Calculated properties

a mean-field microkinetic model on rev-vdW-DF2 (worse than guessing on published processes) predicts that the thermal ABC-type ALD process CpIr(C4H6)/O₂/H₂ for Ir on the Ir(211) surface (doses: 10 Pa for 2 s then 100 Pa for 10 s then 100 Pa for 10 s, with 5 s purges) (remark: this model missed its lab check; every site acts as a step edge in the model; the precursor already loosens a ligand as it lands; the model has no sink for the precursor's carbon, so any that stays limits growth; no growth of Ir; that may be false, as this functional puts deposition too far uphill) has a net areal density of Ir atoms added per cycle at 100 °C of 0.0072 atoms/nm² and a net areal density of Ir atoms added per cycle at 200 °C of 0.00 atoms/nm².